MnZn₆O₈ (Fm3̄m)
functional: GGA-PBEsol
D_calc: 6.275 g/cc
mean nearest-neighbor separation: 2.020 Å
a: 8.476 Å
average distance from the Zn site to its 6 nearest neighbors: 2.126 Å

NiZrGe₄ (P4/mmm)
functional: GGA-PBEsol
D_calc: 6.993 g/cc
mean nearest-neighbor separation: 2.507 Å
a: 3.793 Å
length of lattice vector c: 7.270 Å
average distance from the Ni site to its 6 nearest neighbors: 2.444 Å

RuSrTeO₆ (P312)
functional: r²SCAN
D_calc: 5.363 g/cc
mean nearest-neighbor separation: 2.016 Å
a: 5.244 Å
length of lattice vector c: 5.361 Å
average distance from the Ru site to its 6 nearest neighbors: 1.997 Å

Si₂H₇NS (Cc)
functional: r2SCAN+rVV10
D_calc: 1.388 g/cc
mean nearest-neighbor separation: 1.376 Å
a: 6.171 Å
unit cell dimension b: 10.51 Å
length of lattice vector c: 8.382 Å
lattice parameter β (conventional cell): 105.7 °

Mg₂GeS₄ (Fd3̄m)
functional: r²SCAN
D_calc: 3.040 g/cc
mean nearest-neighbor separation: 2.340 Å
a: 10.29 Å
average first-shell bond length around the S site: 2.253 Å

RhFeCaP₂ (F222), ordered variant in F222
functional: r²SCAN
D_calc: 5.779 g/cc
mean nearest-neighbor separation: 2.388 Å
a: 5.521 Å
unit cell dimension b: 9.860 Å
length of lattice vector c: 16.52 Å

In₃AuNd (I4mm)
functional: GGA-PBEsol
D_calc: 9.242 g/cc
mean nearest-neighbor separation: 2.841 Å
a: 4.468 Å
length of lattice vector c: 12.34 Å
average distance from the Au site to its 5 nearest neighbors: 2.747 Å

PtPd₂CoS₆ (R3̄)
functional: r²SCAN
D_calc: 6.372 g/cc
mean nearest-neighbor separation: 2.333 Å
a: 6.008 Å
length of lattice vector c: 16.48 Å
average distance from the S site to its 4 nearest neighbors: 2.404 Å

Sn₃TiTeS₇ (Pm)
functional: r2SCAN+D3(BJ)
D_calc: 4.436 g/cc
mean nearest-neighbor separation: 2.540 Å
a: 8.772 Å
unit cell dimension b: 3.612 Å
length of lattice vector c: 8.942 Å
lattice parameter β (conventional cell): 92.56 °

In₃B₂As₂Sb₃ (R3m)
functional: r²SCAN
D_calc: 5.572 g/cc
mean nearest-neighbor separation: 2.469 Å
a: 4.155 Å
length of lattice vector c: 52.69 Å
average distance from the B site to its 4 nearest neighbors: 2.414 Å

VTi₃S₆ (R3̄)
functional: GGA-PBEsol
D_calc: 3.891 g/cc
mean nearest-neighbor separation: 2.386 Å
a: 5.795 Å
length of lattice vector c: 17.03 Å
average distance from the V site to its 6 nearest neighbors: 2.372 Å

CdZnRb₂As₂ (P4̄m2)
functional: HSE06
D_calc: 4.882 g/cc
mean nearest-neighbor separation: 2.976 Å
a: 4.522 Å
length of lattice vector c: 8.295 Å
average distance from the Rb site to its 18 nearest neighbors: 3.957 Å